First-principles data

| compound | symmetry | case | method | remark | γ_surf [J/m2] |
|---|---|---|---|---|---|
| Ir2TiCaGe(1 0 0) surface | I-4m2 | 6.0 Å film | r²SCAN+D3(BJ)+SOC | - | 1.8 |
| GaPtCa(11-20) surface | P-6m2 | 4.3 Å film | r²SCAN+SOC | doubtful: it includes the strain energy of another functional's geometry | 1.0 |
| Al6Cu2AgNi(0 1 0) surface | Cm | 6.2 Å film | optPBE-vdW | doubtful: it includes the strain energy of another functional's geometry | 1.1 |
| SnY2Te4(0 0 1) surface | C2/m | 6.8 Å film | PBEsol | - | 0.9 |
| GaIn4P4As(0 1 0) surface | Imm2 | 8.2 Å film | MACE-MPA-0 (machine-learned potential) | - | 0.5 |
| AuW(1 1 0) surface | Pm-3m | 4.5 Å film | PBEsol | - | 1.5 |
| RhNb(1 1 0) surface | Pmma | 7.8 Å film | HSEsol | doubtful: it includes the strain energy of another functional's geometry | 2.8 |
| trimagnesium dibismuthide(0001) surface | R-3c | 8.6 Å film | LAK | doubtful: it includes the strain energy of another functional's geometry | 0.4 |